First-principles data

At the r²SCAN level, the 121Sb Mössbauer spectrum of CaNi2Sb2 (C2/m) shows a Sb Mössbauer shift δ (w.r.t. InSb) of 1.14 mm/s, a Sb quadrupole coupling constant of -10.39 mm/s, a Vzz(Sb) of 23.7 ×10²¹ V/m² and an asymmetry parameter of the electric field gradient at Sb of 0.03.
According to r2SCAN+rVV10, the 121Sb Mössbauer resonance in Ca2Zr2BiSb (P4mm) has a Sb Mössbauer shift δ (w.r.t. InSb) of 1.97 mm/s, a Sb quadrupole coupling constant of -0.27 mm/s, a Vzz(Sb) of 0.62 ×10²¹ V/m² and an asymmetry parameter of the electric field gradient at Sb of 0.00.
According to r2SCAN+rVV10, the 121Sb Mössbauer resonance in CuSbTe2 (Pna21) has a Sb Mössbauer shift δ (w.r.t. InSb) of -5.08 mm/s, a Sb quadrupole coupling constant of -4.87 mm/s, a Vzz(Sb) of 11.1 ×10²¹ V/m² and an asymmetry parameter of the electric field gradient at Sb of 0.75.
At the r²SCAN level, the 121Sb Mössbauer spectrum of NbSbO5 (C2/c) shows a Sb Mössbauer shift δ (w.r.t. InSb) of 9.00 mm/s, a Sb quadrupole coupling constant of -3.95 mm/s, a Vzz(Sb) of 9.01 ×10²¹ V/m² and an asymmetry parameter of the electric field gradient at Sb of 0.72.
According to r²SCAN, the 121Sb Mössbauer resonance in Li3NpSb2Se6 (C2/m) has a Sb Mössbauer shift δ (w.r.t. InSb) of -8.31 mm/s, a Sb quadrupole coupling constant of 0.55 mm/s, a Vzz(Sb) of -1.25 ×10²¹ V/m² and an asymmetry parameter of the electric field gradient at Sb of 0.12.
At the r2SCAN+rVV10 level, the 121Sb Mössbauer spectrum of Zr2BiSb (P63/mmc) shows a Sb Mössbauer shift δ (w.r.t. InSb) of 1.78 mm/s, a Sb quadrupole coupling constant of -1.51 mm/s, a Vzz(Sb) of 3.44 ×10²¹ V/m² and an asymmetry parameter of the electric field gradient at Sb of 0.00.
At the r²SCAN level, the 121Sb Mössbauer spectrum of Pd6GaSb (P4/mmm) shows a Sb Mössbauer shift δ (w.r.t. InSb) of 0.31 mm/s, a Sb quadrupole coupling constant of -0.65 mm/s, a Vzz(Sb) of 1.49 ×10²¹ V/m² and an asymmetry parameter of the electric field gradient at Sb of 0.00.
According to r²SCAN, the 121Sb Mössbauer resonance in Au4InGeSb2 (Fmmm) has a Sb Mössbauer shift δ (w.r.t. InSb) of -1.54 mm/s, a Sb quadrupole coupling constant of -1.08 mm/s, a Vzz(Sb) of 2.45 ×10²¹ V/m² and an asymmetry parameter of the electric field gradient at Sb of 0.16.